First-principles data

Compound; Space group; Case; Theory; Distance from the Ga atom to its nearest neighbour, O (charge +2) [Å]; Displacement of the Ga atom from the lattice site (charge +2) [Å]; Distance from the Ga atom to its nearest neighbour, O (charge 0) [Å]; Displacement of the Ga atom from the lattice site (charge 0) [Å]; Distance from the Ga atom to its nearest neighbour, O (charge -2) [Å]; Displacement of the Ga atom from the lattice site (charge -2) [Å]
rhombohedral lanthanum aluminium oxide; R-3c; Ga_La; DD-RSH-CAM; 2.00; 0.74; 1.92; 0.79; 2.65; 0.01